Within RPBE, Ag (metallic silver) [Fm-3m] (remark: not checked against measurements) is found to have a squared Drude plasma energy of 77.8 eV².

near-interface regular Si–O bond, a-HfO2 on a-SiO2 (1.3 Å into the amorphous SiO2 from interface 1, total charge 0, reaction: Si-O + H2O → Si-OH + H-O) was studied in r2SCAN+rVV10 (remark: one path at one site in one model; not checked against measurements), where its Ea (forward) equals 3.51 eV, its barrier height for the reverse reaction equals 0.96 eV and its ΔE_rxn equals 2.55 eV.

the aqueous reaction H3PO4 + H8O7Si5 (SMILES O[Si]12O[SiH2]O[SiH](O[SiH2]O1)O[SiH2]O2) → H11O11PSi5 (SMILES O=P(O)(O)O[Si]1(O)O[SiH2]O[SiH](O[SiH2]O)O[SiH2]O1) (undissociated solutes at 1 mol L⁻¹ in pure water, no explicit solvent molecules) was studied in ωB97M-V/SMD//B3LYP-D4 (remark: checked against only a few measurements), where its free energy of reaction ΔGr (T = 25 °C) equals 17.3 kJ/mol and its change in electronic energy on reaction equals -40.1 kJ/mol.

An O vacancy in HfO2 (hafnium(IV) oxide) [Pca21] (oxygen site having 4 hafnium neighbours, mean distance 2.18 Å, excess of spin-up over spin-down worth 0 μB at charge 0 and 1 μB at charge -1) was studied in DD-r2SCAN (remark: from an extrapolated curve; such barriers missed their lab check, and real ones can be far lower), where its classical electron capture barrier at charge 0 from the configuration coordinate diagram equals 0.03 eV.

An O atom (bonded to 1 Ga and 2 Zn; 3.77 Å from the defect) at interstitial H (charge +1; as a hydroxyl; nearest metals In at 2.6 Å, In at 2.7 Å, Zn at 2.9 Å, In at 3.2 Å and In at 3.3 Å) in amorphous In-Ga-Zn-O (In:Ga:Zn = 4:2:3) was studied in LAK on r2SCAN geometries (remark: such values missed their lab check; a learned potential made the glass), where its ¹⁷O quadrupolar coupling constant C_Q equals 4.06 MHz.

A pair made of an O interstitial defect and substitutional Au in diamond cubic elemental silicon [Fd-3m] (charge 0, spin 1/2, about Cs symmetry, nucleus: Si with 3 Si at 2.33 to 2.40 Å and 1 Au at 2.37 Å, 4.11 Å from the atom with the most spin) was studied in DD-PBE0 on HSE06 geometries, where its integrated spin magnetization in the atom's Voronoi volume equals 0.016 electrons.

the aqueous Si-N bond-breaking etch reaction between two HF molecules and the Si(NHSiH3)2F-NHSiH3 cluster model of SiN_x (associative route in 1 M pre-associated etchant with 3 extra explicit solvent waters) was studied in PBE0-D3(BJ)/SMD//B3LYP-D4 (remark: this method missed its lab check), where its G(reactant complex) − G(separated reactants) at 25 °C equals 35.4 kJ/mol, its first transition-state free energy referenced to the reactants at infinite separation (silicon–fluorine bond formation, 25 °C) equals 52.1 kJ/mol, its Gibbs free energy at 25 °C of adduct intermediate Int1 referenced to the infinitely separated reactants equals -1.5 kJ/mol, its free energy of intermediate 2 (an adduct) with respect to the isolated reactants at 25 °C equals 3.9 kJ/mol, its ΔG(isolated reactants → transition state 2) for cleavage of the Si–N bond at 25 °C equals 22.9 kJ/mol and its Gibbs free energy change from the separated reactants to the product complex at 25 °C equals -50.0 kJ/mol.

Within PBE0-D3(BJ), gaseous NbCl4(NCO) is found to have a molecular dipole of 0.27 D, a highest occupied molecular orbital (HOMO) energy of -9.08 eV, a theoretical H-L gap of 4.90 eV, a ZPE of 49.7 kJ/mol, a standard entropy S° at 298 K of 433 J/(mol K) and a harmonic wavenumber of the most intense infrared absorption of 2327 cm^-1.

An O atom (of a hydroxyl; neighbours Ga at 1.96 Å (which has 5 O), Ga at 1.99 Å (5 O); H at 0.982 Å; 0.98 Å from the defect) at interstitial H (charge -1; as a hydroxyl; nearest metals Ga at 2.6 Å, Zn at 2.6 Å, Ga at 2.7 Å, Zn at 2.7 Å and In at 3.0 Å) in amorphous InGaZnO4 (cooled at 270 K/ps) was studied in LAK on r2SCAN geometries (remark: such values missed their lab check; a learned potential made the glass; it may ionize in a larger cell; metals trap two of the electrons, and in HSE06 such forms are almost never as stable as charge +1; includes a lasting rearrangement of the glass; the sign means little, as η is near 1), where its ¹⁷O quadrupolar coupling constant C_Q equals -4.98 MHz and its quadrupole asymmetry parameter η equals 0.91.

Within RPBE//r2SCAN+rVV10, the reaction Hacac → C5H7O2* + H* (by C-H scission; Hacac = acetylacetone (enol)) on disordered RuO2 on Ru(0001) with an OH density of 3.8 nm⁻² (ruthenium native-oxide model) (lateral cell area: 1.57 nm²) (remark: not checked against measurements; its electronic state is in doubt; one patch of a glass that a learned potential made) is found to have an energy change of reaction from isolated reactants to adsorbed products of 1.05 eV.

adsorbed H2 on Si-terminated TaSi2(10-12) was studied in optB88-vdW//rev-vdW-DF2 (remark: the same calculation in rev-vdW-DF2 missed its lab check on binding energies), where its harmonic Gibbs free energy of adsorption at 10 Pa and 200 °C equals 0.60 eV, its harmonic Gibbs free energy of adsorption at 10 Pa and 300 °C equals 0.72 eV and its harmonic Gibbs free energy of adsorption at 10 Pa and 400 °C equals 0.85 eV.

The reaction Ru(C6H6)(chd) → Ru(C6H6)* + chd (Ru(C6H6)(chd) = (benzene)(1,3-cyclohexadiene)ruthenium) on amorphous TiO2 with 4.1 OH per nm² (1.46 nm² cell, gas at 10 Pa) was studied in transition-state theory on r2SCAN+rVV10 (remark: this method missed its lab check on sticking probabilities; a higher saddle may lie on the way; a lower path may exist; an upper limit; its electronic state is in doubt; one patch of a glass that a learned potential made; with estimated vibrations), where its log10 of the pre-exponential factor for the reaction from the adsorbed state in s⁻¹ at 250 °C equals 11.8 and its log10 of the first-order rate constant for reaction of the adsorbed species, in s⁻¹, at 250 °C equals 1.3.

Within r2SCAN-D4/SMD//B3LYP-D4, the aqueous cleavage of the Zn-O bond of Zn(OH)(H2O)2-OZn(OH)(H2O)2 (a cluster model of an oxide of In, Ga, Zn or Sn, such as IGZO or ITO) by HF2⁻ with NH4⁺ (3 further explicit waters, etchant at 1 mol/L, its parts already together, a path on which the metal first binds the new group) (remark: this method missed its lab check; includes the metal's uptake of water; the metal may hold too few waters; forms with a further bridge, which can be much lower, were left out) is found to have a G(reactant complex) − G(separated reactants) at 25 °C of -42.8 kJ/mol, a first transition-state free energy referenced to the reactants at infinite separation (zinc–fluorine bond formation, 25 °C) of -28.3 kJ/mol, a relative Gibbs energy ΔG of the intermediate (bond uncleaved, incoming non-water group bound to the metal, 25 °C, separated reactants as zero) of -50.3 kJ/mol, a ΔG(isolated reactants → transition state 2) for cleavage of the Zn–O bond at 25 °C of -13.8 kJ/mol and a Gibbs free energy change from the separated reactants to the product complex at 25 °C of -30.9 kJ/mol.

(Ga, Gd)-codoped w-AlN with Ga on 8.33% and Gd on 8.33% of cation sites (0 GPa, Al40Ga4Gd4N48 quasirandom supercell, single configuration) was studied in r2SCAN+rVV10 (remark: this method missed its lab check), where its ion-clamped dielectric constant perpendicular to c equals 4.65 and its high-frequency relative permittivity ε∞ along c equals 4.77.

Within rev-vdW-DF2//r2SCAN+rVV10, the reaction O-H* + Ru(tmm)(CO)3 → O-Ru(CO)3(tmm·H)* (Ru(tmm)(CO)3 = tricarbonyl(trimethylenemethane)ruthenium) at a full inhibitor layer of butyltrihydroxysilane (bound by Si(nBu)(OH)3 → SiC4H11O3* + H*; 2.8 per nm²) on methyl-functionalized amorphous SiO2 (model of SiOCH) with 2.8 Si-CH3/nm² and 1.4 OH/nm² (lateral cell area: 1.45 nm²) (remark: not checked against measurements; from a constrained structure, not a true saddle; one patch of a glass that a learned potential made; the slab may have a lower form; the true top may be higher) is found to have a ΔETS (vs. separated reactants) of 1.82 eV, an activation barrier from the adsorbed state of 2.36 eV and a TS energy on the inhibited surface relative to that on the uninhibited surface, each at its best site of 1.35 eV.

gaseous FeCp(CO)2 (name: dicarbonyl(cyclopentadienyl)iron) was studied in r2SCAN-D4//ωB97X-D3(BJ) (remark: not checked against measurements; the double hybrid and the other functionals disagree), where its vertical electron affinity equals 0.92 eV, its adiabatic electron affinity (EA_a) equals 1.40 eV and its vertical photodetachment energy of the anion equals 1.54 eV.

Within ωB97M-V//ωB97X-D3(BJ), the gas-phase dissociation Co(CO)2(NO)(NCMe)⁻ → Co(CO)2(NO)⁻ + MeCN (NCMe: acetonitrile) (remark: not checked against measurements; spin-contaminated; the ion is at best metastable) is found to have a dissociation energy at 0 K of -0.54 eV.

Zr-site Ti in HfZrO4 (hafnium zirconate) [Cmmm] was studied in DD-RSH-CAM, where its minimum Ti–O interatomic distance in charge state +2 equals 1.83 Å, its Ti off-site displacement, q = +2 equals 0.31 Å, its minimum Ti–O interatomic distance in charge state +1 equals 1.84 Å, its Ti off-site displacement, q = +1 equals 0.23 Å, its minimum Ti–O interatomic distance in charge state 0 equals 1.96 Å and its Ti off-site displacement, q = 0 equals 0.03 Å.

Within scalar-relativistic Hartree-Fock, an isolated He⁰–Lu⁰ atom pair (lowest-lying state found, unrestricted orbitals) (remark: unlike r2SCAN's) is found to have a number of excess majority-spin electrons at a distance of 0.1 Å of 5, a number of excess majority-spin electrons at a distance of 0.125 Å of 5, a number of excess majority-spin electrons at a distance of 0.15 Å of 5 and a number of excess majority-spin electrons at a distance of 0.5 Å of 3.

Au3In [Pmmn] (with the a axis shorter than b) was studied in HSE06 (remark: not checked against measurements), where its resistivity–mean free path product for transport along a, constant-λ approximation equals 8.50 ×10⁻¹⁶ Ω m², its ρ₀λ product along b (constant mean free path approximation) equals 9.29 ×10⁻¹⁶ Ω m², its ρλ along the c axis at constant λ equals 10.7 ×10⁻¹⁶ Ω m² and its directionally averaged resistivity–mean free path product, constant-λ approximation equals 9.40 ×10⁻¹⁶ Ω m².

A pair made of O-site N and O-site C in monoclinic gallium sesquioxide (charge +3, at a 3-fold site of O, C1 symmetry, local vibrational mode: the 2nd highest of 2, mainly a stretch of O-C) was studied in r2SCAN (remark: the structure may be metastable in r2SCAN), where its mode kinetic energy fraction on the defect C equals 0.65, its fraction of the mode's kinetic energy on one O atom 1.37 Å from the defect C atom equals 0.28 and its mode kinetic energy fraction on the defect N equals 0.03.

EtSH adsorbed on fluorinated wurtzite ZnO(10-10), with 11.9 F per nm² (coverage 0.75 × 10¹⁴ cm⁻², molecular state) was studied in r2SCAN+rVV10 (remark: the surface is metastable, as it has a lower form; a bond of the surface opens), where its d_min(S_ads-Zn_surf) equals 2.33 Å and its largest change in S–C bond distance upon adsorption equals 0.019 Å.

A surface Ta atom (bonded to 5 N, and to Cl of the adsorbate; 0.6 Å below the adsorbate-free surface's top heavy atom; one of 4 alike) beside intact adsorbed HfCl4 on distorted cubic TaN(100) without adsorbates (0.65 nm⁻² coverage) was studied in PBEsol ΔSCF on r2SCAN+rVV10 geometries (remark: its lab check passed, but had no case like this; the thin slab distorts; the surface is metastable, as it has a lower form; the slab is probably too thin, so it may be 0.4 eV off; its calibration, in a metal, may not carry over), where its EB(Ta 4f7/2) (EF = 0, calibrated to one experimental line) equals 23.68 eV.

SiH3(NMe2) adsorbed on bare Al(111) (coverage 0.91 per nm², intact) was studied in r2SCAN+rVV10 (remark: some Bader basins are ill defined), where its net charge of the adsorbed species by Bader partitioning equals -0.14 e.